Computed values

Task: estimate the GW (G₀W₀@r2SCAN) result for BaLa2O4 (Cmcm).
Answer: theoretical band-gap energy 4.02 eV

Task: estimate the r2SCANh result for Zn3SSeTe (Cm, #8).
Answer: theoretical minimum direct band gap 2.208 eV

Q: What does DFT (r2SCAN) give for AlNbO4 (aluminum orthoniobate) (F-43m, #216)?
A: The mass density is 2.157 g/cm³, the mean nearest-neighbour distance is 1.762 Å, the a-axis lattice constant is 8.273 Å and the average distance from the Al site to its 4 nearest neighbors is 1.747 Å.

Q: What does DFT-PBEsol give for CsAgTe (P63/mmc, #194)?
A: The ΔHf is -0.63 eV atom⁻¹.

Q: What does PET-OMat-S (machine-learned potential) give for YTaC2 (R-3m)?
A: The bulk modulus B0 is 205 GPa.

Task: estimate the HSE06+D3 result for TiZr3SSe7 (P3m1, #156) (biaxially strained by -0.5% in the (0001) plane).
Answer: V/N 24.5 Å³/atom

Task: estimate the hybrid DFT (HSE06) result for ScZr5 (P-62m).
Answer: theoretical band-gap energy 0.00 eV

Task: estimate the DFT-PBEsol result for HfTiWSn (P4mm, #99).
Answer: (ρλ)_avg over directions 16.75 10⁻¹⁶ Ω m², resistivity–mean free path product in the basal plane 18.35 10⁻¹⁶ Ω m², c-axis resistivity–mean free path product 14.26 10⁻¹⁶ Ω m², νH 0.327, vL (polycrystal) 4.413 km s⁻¹ and aggregate shear-wave velocity VS 2.240 km s⁻¹

Q: What does MS-B86bl give for HgZnSe2 (R3m)?
A: The ΔHf is -0.38 eV atom⁻¹.

Q: What does DFT-PBEsol give for SrCuSn2Si (I4mm)?
A: The ΔHf is -0.34 eV atom⁻¹.

Task: estimate the DFT-PBEsol result for Ga2Al (C2/m, #12).
Answer: electron-phonon mass enhancement parameter λ 0.841 and conduction-electron mean free path at 300 K 9.372 nm

Q: What does DFT-PBEsol give for CsRbH2S2 (Pm, #6) (biaxially strained by -0.75% in the (100) plane) (remark: doubtful: the differences between the cells may be largely numerical noise or rounding; without LO-TO splitting)?
A: The highest optical phonon frequency at Γ is 2566 cm⁻¹.